Simulation summary

an In dangling bond (backed by two P and one O) with added F near the interface of Al2O3 on In-terminated InP(001), 0.4 Å into the InP from interface 1, the upper cation-terminated (001) face of InP against Al2O3; HSE06 (remark: one site in one model; shallow levels aren't counted; a lower structure may be missing; the passivant also bonds to other atoms); stable charge across the gap of InP 0.00 e